Within optB88-vdW//rev-vdW-DF2, the reaction Ir(C2H4)2(acac)* → Ir(CH3C(O)CC(CH3)O)(C2H4)2* + H* on Ir(211) precovered with 4.4 Al per nm² (1.82 nm² cell, acac: acetylacetonate) (remark: the same calculation in rev-vdW-DF2 missed its lab check on clean surfaces' barriers; the barrier may be far too high, as the path may not begin at the reactant's lowest pose; the clean surface's value is doubtful) is found to have an energy of the transition state less that on the clean surface, both relative to the gas of -0.75 eV.
the reaction Mo((CH3)3CN)2Cl2* → Mo((CH3)3CN)2Cl* + Cl* on Mo(110) precovered with 3.4 C2H5 per nm² (1.75 nm² cell) was studied in rev-vdW-DF2 (remark: this method missed its lab check on clean surfaces' barriers; the saddle has no imaginary mode on a rigid slab; the clean surface's value is doubtful), where its energy of the transition state less that on the clean surface, both relative to the gas equals 1.52 eV.
the reaction N2H4* → 2 NH2* on Ru(0001) precovered with 1.3 hfac per nm² (1.59 nm² cell, hfac: hexafluoroacetylacetonate) was studied in optB88-vdW//rev-vdW-DF2 (remark: the same calculation in rev-vdW-DF2 missed its lab check on clean surfaces' barriers; the clean surface's cell may differ in width), where its energy of the transition state less that on the clean surface, both relative to the gas equals -0.52 eV.
the reaction Rh(Me-amd)(CO)2* → Rh(CH3NC(CH3)NCH2)(CO)2* + H* on Rh(111) precovered with 5.1 C2H5 per nm² (1.57 nm² cell, Me-amd: N,N'-dimethylacetamidinate) was studied in RPBE//rev-vdW-DF2, where its energy of the transition state less that on the clean surface, both relative to the gas equals 3.81 eV.
Within rev-vdW-DF2, the reaction SiH$_3$CH$_3$* → CH$_3$* + SiH$_3$* on Si-terminated C54-TiSi$_2$(111) precovered with 8.8 Br per nm² (1.36 nm² cell) (remark: this method missed its lab check on clean surfaces' barriers; the layer has a lower arrangement that the search missed; the surface itself rearranges; the search may have missed a lower arrangement of the layer; may include a further rebuilding of the surface; the layer is metastable; only an estimate, as no saddle converged; it binds differently on the clean surface) is found to have an energy of the transition state less that on the clean surface, both relative to the gas of 1.49 eV.